Task: estimate the PBEsol result for ZrSi2-type hafnium digermanide (partner: Zn(0001), face: (1 3 1)).
Answer: DFT-PBEsol W_adh for the interface with Zn(0001) 1.25 J/m^2, PBEsol wetting ratio with Zn(0001) 1.294 and interfacial energy γ_int against Zn(0001) from DFT-PBEsol 0.55 J/m^2